the gas-phase dissociation Ru(CO)(PH3) → Ru(CO) + PH3 by r2SCAN-D4//ωB97X-D3(BJ) (remark: not checked against measurements; a ground state's spin is unsure) → BDE(0 K) 1.37 eV
gas-phase dissociation iPr → CMe2 + H, parent molecule: isopropyl radical by CCSD(T)//ωB97X-D3(BJ) (remark: not checked against measurements; a ground state's spin is unsure) → BDE(0 K) 4.38 eV
MoH2Cl + Cl channel of gas-phase MoH2Cl2 dissociation by ωB97M-V//ωB97X-D3(BJ) (remark: not checked against measurements) → BDE(0 K) 3.95 eV
the gas-phase dissociation InH3(OH2) → InH3 + H2O by PBE0-D3(BJ)//ωB97X-D3(BJ) (remark: not checked against measurements) → BDE(0 K) 0.41 eV